## MgTe2(100) (Pa-3)/TeO3(01-12) (R-3c)
r²SCAN+rVV10 with HSE06 band edges results
valence-band offset (MgTe2 minus TeO3): 1.96 eV
conduction-band offset (MgTe2 minus TeO3): 0.558 eV

## SrTe(100) (Fm-3m)/CrN(100) (Fm-3m)
r²SCAN+rVV10 with HSE06 band edges results
valence-band offset (SrTe minus CrN): -0.0679 eV
conduction-band offset (SrTe minus CrN): 0.511 eV